Simulation summary

amorphous Si62B27Ca11 oxynitride with 19% N by r2SCAN with HSE06's shift (remark: a learned potential made the glass) -> computed Tauc gap 6.17 eV, refractive index at 633 nm 1.587
non-crystalline Si₃₂.₄Zr₁.₇O₆₁.₃N₄.₆ by r2SCAN with HSE06's shift (remark: a learned potential made the glass) -> computed Tauc gap 5.58 eV, refractive index at 633 nm 1.548
non-crystalline Zr₂₀.₅Si₁₄.₂Al₂.₆O₄₁.₄N₂₁.₃ by r2SCAN with HSE06's shift (remark: a learned potential made the glass) -> computed Tauc gap 3.83 eV, refractive index at 633 nm 2.155
non-crystalline Hf₂₃Zr₁₃.₅O₄₄.₄N₁₉ by r2SCAN with HSE06's shift (remark: a learned potential made the glass) -> computed Tauc gap 3.48 eV, refractive index at 633 nm 2.366
non-crystalline germanium-silicon-selenium (17 at.% Ge, 50 at.% Si and 33 at.% Se) by r2SCAN with HSE06's shift (remark: a learned potential made the glass; this method failed a lab check: Tauc gap, between like materials) -> computed Tauc gap 1.30 eV
non-crystalline Zr-Hf-Sc-Ta-O (cation ratio Zr:Hf:Sc:Ta = 58:15:14:13) by r2SCAN with HSE06's shift (remark: a learned potential made the glass) -> computed Tauc gap 4.94 eV, refractive index at 633 nm 2.174
amorphous Zr53Si39Ta8 oxide by r2SCAN with HSE06's shift (remark: a learned potential made the glass) -> computed Tauc gap 5.45 eV, refractive index at 633 nm 1.901
non-crystalline Sr/Al-doped SiO₂ (8 cation % Sr and 6 cation % Al) by r2SCAN with HSE06's shift (remark: a learned potential made the glass) -> computed Tauc gap 7.00 eV, refractive index at 633 nm 1.523